Compound & Case & Theory & Remark & Result \\
\hline
adsorbed SiH$_{2}$Cl on tetragonal MoSi$_{2}$(112) (Si termination, 16.9 F/nm² preadsorbed) & cell cross-section 1.24 nm^2 & rev-vdW-DF2 & the surface itself rearranges; the layer rearranges into a higher form than its reference, and a lower one may exist; the layer has a lower arrangement that the search missed; may include a further rebuilding of the surface & net Bader charge on the adsorbate 0.34 e; work function change on adsorption -0.31 eV; highest harmonic wavenumber of the adsorbate 2193 cm-1 \\
near-interface Si-O bond in monoclinic HfO$_{2}$(001) on a-SiO$_{2}$ & 0.6 Å into the amorphous SiO2 from interface 1, total charge 0, reaction: Si-O + NH3 → Si-NH2 + H-O & HSE06 & one path at one site in one model; the bonds that change differ from those named; not checked against measurements & energy of the initial state relative to the neutral site alone and NH3 in the gas 0.00 eV; energy of the transition state relative to the neutral site alone and NH3 in the gas 1.69 eV; energy of the final state relative to the neutral site alone and NH3 in the gas 0.37 eV \\